Cs2MoBr2Cl4 in I4/mmm by r²SCAN+U+rVV10 => mean Bader basin volume (Cs) 35.9 Å³, mean Bader basin volume (Mo) 12.7 Å³, mean Bader basin volume (Br) 35.8 Å³, mean Bader basin volume (Cl) 30.8 Å³
Sn2InAg3 in No. 63 by r2SCAN meta-GGA => electrons per atom (filled shells, Sn 5s) 1.7, band centre from the Fermi level (filled shells, Sn 5s) -7.10 eV, electrons per atom (filled shells, Sn 5p) 2.7, band centre from the Fermi level (filled shells, Sn 5p) -3.01 eV
AlGa8Y2 in No. 123 by r2SCAN meta-GGA => electrons per atom (filled shells, Y 4d) 2.4, band centre from the Fermi level (filled shells, Y 4d) -2.93 eV, electrons per atom (filled shells, Ga 4s) 1.1, band centre from the Fermi level (filled shells, Ga 4s) -6.06 eV, electrons per atom (filled shells, Ga 4p) 1.9, band centre from the Fermi level (filled shells, Ga 4p) -3.49 eV
CuCeSb2 in No. 129 by r2SCAN meta-GGA => magnetic moment 0.0 μB per atom
Cu3Ba2 in No. 166 by r2SCAN meta-GGA => field gradient Vzz (Ba) -4.39 ×10²¹ V/m², field gradient's asymmetry (Ba) 0.00, quadrupole coupling size (Ba) 25.0 MHz, highest NQR line (Ba) 12.5 MHz
MnCoYBaO5 in No. 8 by r²SCAN+U => states at the Fermi level per eV per atom of its element (Ba 5d) 0.003, states at the Fermi level per eV per atom of its element (Y 4d) 0.009, states at the Fermi level per eV per atom of its element (Co 3d) 0.12, states at the Fermi level per eV per atom of its element (Mn 3d) 0.37, states at the Fermi level per eV per atom of its element (O 2p) 0.080
Ru3CoY2Si4 in No. 115 by r2SCAN meta-GGA => reflectance (450 nm) 42 %, reflectance (550 nm) 46 %, reflectance (633 nm) 47 %, reflectance (650 nm) 47 %
MnBi2Se4 in No. 12 by r²SCAN+rVV10 => electron density of states mass 0.23 m_e, effective density of conduction states at 300 K 2.8e+18 per cm³, distance to the next conduction band of its spin 0.45 eV, hole mass 0.70 m_e, hole density of states mass 2.8 m_e, effective density of valence states at 300 K 1.1e+20 per cm³
Ru2YbP2 in No. 139 by r2SCAN meta-GGA => interband ε2 (0.5 eV) 39, interband ε2 (0.75 eV) 46, interband ε2 (1 eV) 23, interband ε2 (1.25 eV) 20, interband ε2 (1.5 eV) 16, interband ε2 (2 eV) 16
Cr2LiRb3Br9 in No. 164 by r²SCAN+U+rVV10 => quadrupole coupling size (Cr) 18.7 MHz, highest NQR line (Cr) 9.35 MHz
Hf3NbS8 in R-3m by r²SCAN+rVV10 => magnetic moment 0.0 μB per atom
AuPd5Ti2 in No. 55 by r2SCAN meta-GGA => magnetic moment 0.0 μB per atom
In2Sr3Cl8 in No. 12 by r²SCAN+rVV10 => mean Bader basin volume (Sr) 18.8 Å³, mean Bader basin volume (In) 33.1 Å³, mean Bader basin volume (Cl) 37.1 Å³
Zr2(PO4)2(SO4) in Cc by r²SCAN + SOC => valence spin splitting 1 meV, conduction spin splitting 26 meV
MoAgTlO4 in No. 11 by r2SCAN meta-GGA => electron mass (along a) 0.59 m_e, electron mass (along b) 1.8 m_e, electron mass (normal to the ab plane) 3.4 m_e
BiTeO4 in No. 9 by r2SCAN meta-GGA => bulk over shear modulus 2.03, longitudinal sound speed 4.12 km/s, transverse sound speed 2.25 km/s, mean sound speed 2.50 km/s, Debye temperature 309 K, minimum lattice thermal conductivity 0.82 W/(m K)